Calculated properties

| formula | symmetry | case | method | result |
|---|---|---|---|---|
| cubic Rb2Se | - | ε_biax = -0.75% in the (001) plane | HSE06@PBE | theoretical band gap 2.66 eV |
| Ru2Ge3 | I4/mmm | - | PBEsol | elastic constant C44 72.34 GPa; largest spin moment on one atom 0.384 μB; Drude plasma energy (mean over directions) 4.431 eV; Drude plasma energy (in the basal plane) 4.677 eV; Drude plasma energy (along c) 3.894 eV; resistivity times mean free path, ρλ (mean over directions) 11.57 10⁻¹⁶ Ω m² |